monoclinic SrC2N2S2 (space group C2/c, #15), [010] axis strained uniaxially by -1.6% by PBEsol → computed band gap 3.64 eV
trigonal InAlN2 (space group P3m1, #156), under biaxial strain of +0.5% in the (0001) plane by PBEsol → volume 13.1 Å³/atom
tetragonal PZT 50/50 (Pb2ZrTiO6) (space group P4/mmm, #123) by MACE-MPA-0+D3(BJ) (machine-learned potential) → formation energy -2.53 eV/atom
tetragonal FeRu (space group P4/mmm, #123), [100] axis strained uniaxially by +1% by PBEsol (remark: doubtful) → volume 11.8 Å³/atom